Crystal & Symmetry & Case & Functional & Remark & Surface energy σ [J m⁻²] & measured \\
\hline
ordered In0.5Ga0.5P (11-20) surface & P3m1 & t_film = 4.0 Å & r2SCAN+D3(BJ) & - & 0.7 & - \\
alpha-quartz GeO2 (0001) surface & - & t_film = 9.6 Å & rigid-ion Morse (force field) & - & 1.2 & - \\
B2 ZnTi (110) surface & - & t_film = 4.4 Å & WC & doubtful: it includes the strain energy of another functional's geometry & 1.9 & - \\
LiNbO3-type TaLiO3 (11-20) surface & - & t_film = 10.3 Å & DFT-PBEsol & - & 1.3 & - \\
high-temperature clinoenstatite (MgSiO3) & C2/c & (001) slab, t_film = 5.0 Å & revPBE & doubtful: it includes the strain energy of another functional's geometry & 0.9 & - \\
Ga2NP (100) surface & Pmn2_1 & t_film = 5.2 Å & MACE-MPA-0 (machine-learned potential) & - & 0.6 & - \\
NaLi5P2 & P3m1 & (11-20) surface, 8.6 Å film & DFT-PBEsol & - & 0.7 & - \\
hcp Ag (0001) surface & P6_3/mmc & t_film = 7.1 Å & DFT-r2SCAN & - & 0.9 & Ag (Fm-3m): mean surface energy = 1.086 J/m² \\